Calculated properties

| Crystal | Symmetry | Functional | Computed electronic band gap [eV] |
|---|---|---|---|
| ZrPtS<sub>4</sub> | P2/m, #10 | GW (G₀W₀@PBE) | 1.2 |